Simulation summary

Formula & Symmetry & System & Method & Remark & Result \\
\hline
Heusler NbRu$_2$Al & - & uniaxial [111] strain of +1.5% & MS1 & - & density of states within about 0.2 eV of the Fermi level 0.038 states/eV per atom; energy relative to the unstrained cell 3.285 meV/atom; uniaxial stress, positive in tension 5.001 GPa \\
TaIrRhZn & I-4m2 & - & DFT-r2SCAN & - & density of states within about 0.2 eV of the Fermi level 0.271 states/eV per atom; mean Fermi velocity 7.453 10⁵ m/s \\
Fe$_3$Ni$_3$Sb$_2$As & P$\bar{6}$ & - & PBEsol+SOC & not the ground state & density of states within about 0.2 eV of the Fermi level 0.894 states/eV per atom; largest spin moment on one atom 2.475 μB; largest orbital moment on one atom, in size 0.084 μB \\
Fe$_2$CoPb & F$\bar{4}$3m & - & DFT-r2SCAN & - & density of states within about 0.2 eV of the Fermi level 0.833 states/eV per atom; mean Fermi velocity 3.089 10⁵ m/s; spin polarisation near the Fermi level -60.84 %; largest spin moment on one atom 2.994 μB \\
NbNi2Al & P4/mmm & - & DFT-HSE06 & - & density of states within about 0.2 eV of the Fermi level 0.489 states/eV per atom; mean Fermi velocity 5.451 10⁵ m/s; shear modulus (Hill average) 86.71 GPa; Young's modulus (Hill average) 226.1 GPa; elastic constant C11 274.6 GPa; elastic constant C12 149.3 GPa \\
Ba$_2$CuO$_3$ & Immm & (001) biaxial strain, ε = -0.75% & DFT-PBEsol & - & density of states within about 0.2 eV of the Fermi level 0.116 states/eV per atom; energy relative to the unstrained cell 0.935 meV/atom; mean in-plane stress, positive in tension -1.219 GPa \\
Ti$_4$NiZn & P4/mmm & - & vdW-DF3-opt2 & - & density of states within about 0.2 eV of the Fermi level 0.837 states/eV per atom \\
NbV$_2$C & Cmcm & - & optB88-vdW & - & density of states within about 0.2 eV of the Fermi level 0.527 states/eV per atom \\
BaSi$_2$ & I4$_1$/amd & - & DFT-HSE06 & - & density of states within about 0.2 eV of the Fermi level 0.267 states/eV per atom \\
TaNb$_3$PN$_3$ & Cm & - & optB88-vdW & - & density of states within about 0.2 eV of the Fermi level 0.059 states/eV per atom \\
V$_5$RuGa$_2$ & P$\bar{4}$m2 & - & r2SCAN+SOC & - & density of states within about 0.2 eV of the Fermi level 1.008 states/eV per atom \\
Al4ZnGa & P4/mmm & - & DFT-HSE06 & doubtful & density of states within about 0.2 eV of the Fermi level 0.376 states/eV per atom \\
MgPt$_5$ & Cmmm & - & DFT (LDA) & - & density of states within about 0.2 eV of the Fermi level 0.870 states/eV per atom \\
Nb3C & Immm & - & SCAN+rVV10 & - & density of states within about 0.2 eV of the Fermi level 0.633 states/eV per atom; mean Fermi velocity 3.595 10⁵ m/s \\
CaIrAl$_3$ & I4mm & - & DFT-PBEsol & - & density of states within about 0.2 eV of the Fermi level 0.540 states/eV per atom; Drude plasma energy (mean over directions) 5.495 eV; Drude plasma energy (in the basal plane) 5.707 eV; Drude plasma energy (along c) 5.042 eV; resistivity times mean free path, ρλ (mean over directions) 10.44 10⁻¹⁶ Ω m²; resistivity times mean free path, ρλ (in the basal plane) 9.699 10⁻¹⁶ Ω m² \\
WCo3Al2 & P4/mmm & +1.5% biaxial strain in the (001) plane, other dimensions held & DFT-PBEsol & - & density of states within about 0.2 eV of the Fermi level 0.502 states/eV per atom; energy relative to the unstrained cell 8.743 meV/atom; mean in-plane stress, positive in tension 7.630 GPa \\
NiAuIn & F-43m & - & DFT-PBEsol & - & density of states within about 0.2 eV of the Fermi level 0.547 states/eV per atom; mean Fermi velocity 7.373 10⁵ m/s; Drude plasma energy (mean over directions) 6.970 eV; resistivity times mean free path, ρλ (mean over directions) 7.972 10⁻¹⁶ Ω m² \\
Zn4CuSi & P4/mmm & - & HISS & - & density of states within about 0.2 eV of the Fermi level 0.221 states/eV per atom \\
Sc2RhZn3 & R-3m & - & DFT-HSE06 & - & density of states within about 0.2 eV of the Fermi level 0.521 states/eV per atom \\
SnCdSeTe & Pm & on the lattice of SnZnSeTe & DFT-r2SCAN & - & density of states within about 0.2 eV of the Fermi level 0.059 states/eV per atom \\
ZrMoNiSi3 & Amm2 & on the lattice of ZrHfNiSi3 & DFT-PBEsol & - & density of states within about 0.2 eV of the Fermi level 0.521 states/eV per atom \\
CaPd7 & Fm-3m & - & HSE12 & - & density of states within about 0.2 eV of the Fermi level 0.821 states/eV per atom \\
Tl4SbPBi2 & I-4 & - & DFT-PBEsol & - & density of states within about 0.2 eV of the Fermi level 0.176 states/eV per atom \\
CoAg$_4$Sn & C2/m & - & DFT-PBEsol & - & density of states within about 0.2 eV of the Fermi level 0.602 states/eV per atom; spin polarisation near the Fermi level -47.03 %; shear modulus (Hill average) 28.42 GPa; Young's modulus (Hill average) 78.85 GPa; largest spin moment on one atom 1.446 μB; Poisson's ratio (Hill average) 0.387 \\
WTiSiGe$_3$ & Cm & - & DFT-HSE06 & - & density of states within about 0.2 eV of the Fermi level 0.261 states/eV per atom \\
Ti$_4$InC$_2$As & P$\bar{6}$m2 & - & HSE12s & - & density of states within about 0.2 eV of the Fermi level 0.395 states/eV per atom \\
Co$_5$Ni & P4/mmm & at the lattice parameters of Rh$_5$Ni & DFT-PBEsol & - & density of states within about 0.2 eV of the Fermi level 1.370 states/eV per atom; spin polarisation near the Fermi level -74.34 %; largest spin moment on one atom 1.876 μB \\
HfVS2Te2 & P-6m2 & on the lattice of HfMoS2Te2 & SCAN & - & density of states within about 0.2 eV of the Fermi level 0.366 states/eV per atom; spin polarisation near the Fermi level -14.10 %; largest spin moment on one atom 1.349 μB \\
Nb$_3$B$_4$ & Immm & (100) biaxial strain, ε$_∥$ = -2.4%, ε$_⊥$ = 0 & r2SCAN+SOC & - & density of states within about 0.2 eV of the Fermi level 0.259 states/eV per atom; energy relative to the unstrained cell 28.00 meV/atom; mean in-plane stress, positive in tension -18.95 GPa \\
CaRhAl & P$\bar{6}$2m & - & r2SCAN+SOC & - & density of states within about 0.2 eV of the Fermi level 0.421 states/eV per atom \\
Hf$_3$S$_3$Se$_2$Te & P3m1 & - & DFT (LDA) & - & density of states within about 0.2 eV of the Fermi level 0.188 states/eV per atom \\
Sr$_3$ZnN & Pm$\bar{3}$m & - & SCAN & - & density of states within about 0.2 eV of the Fermi level 0.678 states/eV per atom \\